Simulation summary

We ran r2SCAN+D3(BJ) on BiSbSeTe2 (space group No. 10) (remark: without LO-TO splitting) and found that its top optical phonon is 174 cm-1.

We ran DFT-LDA on a (0001)-oriented surface of hexagonal NbSi2 (6.6 Å film) and found that its work function is 4.31 eV. In the lab, NbSi2 (P6222) shows a work function of 4.19 eV (298 K).

We ran r²SCAN on the (100) surface of Pd2InAs (space group Pmn21) (3.5 Å film) (remark: doubtful: it includes the strain energy of another functional's geometry) and found that its surface energy is 0.83 J/m2.

When the (001) surface of InSe (space group Pnnm) (8.3 Å film) is calculated with PBEsol+D3(BJ) (remark: doubtful: it includes the strain energy of another functional's geometry), the surface energy is 0.74 J/m2.

When NaCuSe (space group No. 129) is calculated with revPBE, the computed band gap is 0.21 eV.

When Ti4Fe5CoGa2 (space group No. 38) is calculated with DFT-LDA, the net moment is 0.53 μB/atom.

We ran RPBE on a (100)-oriented surface of GaAl4As5 (space group No. 44) (4.1 Å film) and found that its computed smallest direct gap is 2.011 eV.

We ran HSE on a 2D sheet of InGaSSe (space group No. 160) (1 layer) and found that its computed smallest direct gap is 2.278 eV.

We ran HSE06@PBE on a (100)-oriented surface of CsPbBr3 (space group No. 140) (8.3 Å film) and found that its computed band gap is 3.38 eV.

When LiSbSe2 (space group Cm) is calculated with GGA-PBE, the volume is 24.5 Å³/atom.

We ran GGA-PBE on TaWN2 (space group No. 44) and found that its density of states within about 0.4 eV of the Fermi level is 0.374 states/eV per atom.

We ran GGA-PBE on a (11-20)-oriented surface of Au3AgIn (space group No. 156) (6.9 Å film) and found that its surface energy is 0.65 J/m2.

When a (100)-oriented surface of FeB-type HfSi (10.3 Å film) is calculated with GGA-PBEsol, the mean distance to the nearest neighbour is 2.538 Å, the distance between the film's outermost nuclei is 8.610 Å and the shortest distance between two atoms is 2.419 Å.

When a (110)-oriented surface of GaP (11.5 Å film) is calculated with GGA-PBEsol, the electron affinity is 4.31 eV. As measured, it has an electron affinity of 3.45 eV (single crystal, (110) face, cleaved surface, approximate preliminary value, photoemission).

When neutral Li at an interstitial site in Sc2BiO4Cl (space group No. 123) (32-atom cell, from the pure elements) is calculated with MACE-MPA-0+D3(BJ) (machine-learned potential), the defect formation energy is -1.58 eV.

When TiBrCl (space group No. 129) is calculated with GGA-PBE, the largest spin moment on one atom is 1.636 μB.

We ran GGA-PBE on a (110)-oriented surface of ZnSe (15.9 Å film) (remark: doubtful: it includes the strain energy of another functional's geometry) and found that its surface energy is 0.31 J/m2. Experiment gives it a surface energy of 0.6 J/m² ((110) face, fracture energy, fracture experiments).

We ran GGA-PBE on In2Si25C27 (space group No. 44) (middle pair) (remark: doubtful: the moment doesn't fit the electron count, so bands are partly filled on this k-mesh) and found that its net spin moment of the cell is 1.759 μB and its largest spin moment on one atom is 0.131 μB.

When neutral Ta on the Sc site in wolframite-type ScTaO4 (24-atom cell, from the pure elements) is calculated with DFT-LDA (remark: doubtful: it includes the strain energy of another functional's geometry), the defect formation energy is 4.62 eV.

When a (010)-oriented surface of SrSnS3 (space group No. 62) (5.8 Å film) is calculated with r²SCAN, the ionization energy is 6.41 eV.

We ran GGA-PBE on a (110)-oriented surface of LiPS3 (space group No. 12) (11.3 Å film) and found that its surface energy is 0.04 J/m2.

We ran r2SCAN+rVV10 on a sheet of Hf2Sn2Se3S5 (space group Cm) (2 layers) (remark: doubtful: so small a gap may close between the k-points) and found that its computed band gap is 0.09 eV.

When neutral C at an interstitial site in TaWMo2N4 (space group No. 156) (32-atom cell, from the pure elements) is calculated with SevenNet-l3i5 (machine-learned potential), the defect formation energy is 3.03 eV.

When NaLiMgC2O6 (space group No. 146) is calculated with r²SCAN, the computed band gap is 4.88 eV.

We ran PBE+D3(BJ) on a 2D sheet of SnCuO2 (space group No. 99) (1 layer) and found that its mean distance to the nearest neighbour is 2.024 Å, its height between the outermost atoms is 1.560 Å and its lattice constant a is 3.825 Å.

When Li4MnFe3As4O16 (space group No. 6) is calculated with CHGNet 0.3.0 (machine-learned potential) (remark: not the ground state), the bulk modulus is 62 GPa.

When a (100)-oriented surface of In4GaP5 (space group No. 44) (8.2 Å film) is calculated with GGA-PBEsol, the electron affinity is 4.03 eV.

We ran GGA-PBEsol on In5PAs4 (space group No. 160) (remark: without LO-TO splitting) and found that its top optical phonon is 308 cm-1.

We ran HSE06@PBE on a (11-20)-oriented surface of wurtzite CdS (space group No. 186) (4.2 Å film) and found that its computed smallest direct gap is 3.231 eV. In experiments on bulk CdS (P63mc), the band gap is 2.42 eV (bulk).

When a (100)-oriented surface of Cu2NCl (space group No. 5) (9.5 Å film) is calculated with revPBE, the ionization energy is 5.60 eV.

We ran WC on TiWRh2 (space group No. 123) and found that its density of states within about 0.2 eV of the Fermi level is 0.875 states/eV per atom and its mean Fermi velocity is 3.920 10⁵ m/s.

When Ti3WC2 (space group No. 46) is calculated with GGA-PBE, the density of states within about 0.4 eV of the Fermi level is 0.698 states/eV per atom.